Computed values

## MgSb₂O₄ [P4₂/mbc], interstitial Mg (Mgᵢ)
r²SCAN with HSE06 band edges results
remark: further charges may be stable
emission bandwidth at room temperature for hole capture by a center of charge +1: 0.50 eV

## Mo2O4(P2O7) [Pnma], W on Mo's site, site 4c at -0.0 0.25 0.22
r²SCAN with HSE06 band edges results
emission FWHM at room temperature for electron capture in charge state +1: 0.77 eV

## Ba₂InO₃F [P4/nmm], Ba vacancy (VBa), direct coordinates 0.25 0.25 0.38, Wyckoff symbol 2c
r²SCAN with HSE06 band edges results
remark: further charges may be stable
emission FWHM at room temperature for electron capture in charge state -1: 0.60 eV

## TbHo3S6 [P21/m], Zr on Tb's site
r²SCAN with HSE06 band edges results
remark: further charges may be stable
emission bandwidth at room temperature for hole capture by a center of charge 0: 0.31 eV